Simulation summary

compound; system; functional; remark; QCC C_Q for Zn-67 [MHz]
low-density amorphous InGaZnO₄ (5.24 g/cm³); "Zn atom (bonded to 5 O; to 4 O without the defect; 2.76 Å from the defect) at an O vacancy (charge +2; the missing O was bonded to 1 In, 1 Ga and 1 Zn; nearest metals In at 1.8 Å, Zn at 2.1 Å, Ga at 2.5 Å, Zn at 2.8 Å and Zn at 3.1 Å)"; HSE06 on r2SCAN geometries; "such values missed their lab check; a learned potential made the glass; includes a lasting rearrangement of the glass"; 21.5